a-InGaZnO₄ obtained at a quenching rate of 3 K ps⁻¹, H atom (neighbours In at 1.90 Å (which has 5 O), Zn at 1.92 Å (4 O); nearest O at 2.67 and 2.79 Å) at interstitial H (charge -1; as H on metal; nearest metals In at 1.9 Å, Zn at 1.9 Å, Zn at 2.5 Å, In at 3.2 Å and In at 3.3 Å) by LAK on r2SCAN geometries (remark: such values missed their lab check, which had only other elements; a learned potential made the glass; usually not the lowest form at this charge; includes a lasting rearrangement of the glass) → ²H quadrupole coupling constant C_Q 0.047 MHz, η_Q 0.25